transition-state theory on rev-vdW-DF2 with r2SCAN+rVV10's prefactor gives a single Zr adatom on bare α-quartz SiO2(0001), closed by siloxane bridges (remark: the same calculation in r2SCAN+rVV10 missed its lab check on barriers) a hopping rate per path in the second easiest direction at 25 °C of 6.5e+08 s⁻¹, a hopping rate per path in the second easiest direction at 100 °C of 3.5e+09 s⁻¹, a hopping rate per path in the second easiest direction at 250 °C of 2.4e+10 s⁻¹ and a hopping rate per path in the second easiest direction at 400 °C of 7.1e+10 s⁻¹.